Calculated properties

Ba3Ca2Bi4 (space group C2/m) was studied in r2SCAN+rVV10, where its interband ε2 (3 eV) equals 12 and its interband ε2 (5 eV) equals 6.1.
tetragonal Ir$_{2}$V$_{5}$Nb (space group P$\bar{4}$m2) was studied in r²SCAN, where its bulk modulus equals 250 GPa.